[DFT-LDA] Mn-Ru-Ga compound MnRu3Ga2 in P-3m1, at the lattice parameters of MnNi3Ga2: net spin moment = 0.39 Bohr magnetons per atom
[DFT (PBEsol)] niobium arsenide Nb2As in I4/mmm: mean density of states in a window of roughly ±0.2 eV centred on EF = 0.708 states/eV per atom
[HSE06 hybrid DFT] Ga2AlBSb4 in P3m1, -2% equibiaxial strain in (0001): mean density of states in a window of roughly ±0.2 eV centred on EF = 0.017 states/eV per atom, strain energy = 9.306 meV atom⁻¹, avg. in-plane stress (+ = tension) = -2.940 GPa
[MS2] FeIr2Al3 in P4/mmm: mean density of states in a window of roughly ±0.2 eV centred on EF = 0.246 states/eV per atom, largest local magnetic moment (spin contribution) = 0.000 Bohr magnetons
[rev-vdW-DF2] W2NbC2Si in Amm2: mean density of states in a window of roughly ±0.2 eV centred on EF = 0.426 states/eV per atom
[r2SCAN meta-GGA] tantalum ruthenium silicide TaRu5Si4 in P4/mmm (remark: doubtful): wavenumber of the lowest-lying optical phonon at the Brillouin zone centre (negative if imaginary) = 22.08 cm-1
[MACE-MPA-0+D3(BJ) (machine-learned potential)] SrPbTeO6 in P312: shear modulus (VRH average) = 38.31 GPa, VRH-averaged elastic modulus E = 99.24 GPa, elastic stiffness coefficient c11 = 188.4 GPa, elastic stiffness coefficient c12 = 103.2 GPa, elastic stiffness coefficient c13 = 38.66 GPa, elastic stiffness coefficient c33 = 83.64 GPa
[HSE06 hybrid DFT] molybdenum silicide Mo2Si in I4/mmm: mean density of states in a window of roughly ±0.2 eV centred on EF = 0.473 states/eV per atom, avg. Fermi velocity vF = 5.290 10⁵ m/s